Computed values

We ran LDA on a bilayer of α-In2Se3-type In2S3 (fourfold side up) on α-In2Se3-type In2S3 (fourfold side down) in AbBcA AcBbA stacking (under a vertical pressure of 8 GPa, sites lettered from the bottom, anions in capitals) (remark: not checked against measurements; a layer's own planes slip at some shifts, so it may keep its form only by symmetry) and found that its energy (enthalpy) relative to AbBcA BaCcB stacking is 592.72 meV per unit cell and its interlayer separation measured between the facing planes of atoms is 3.003 Å.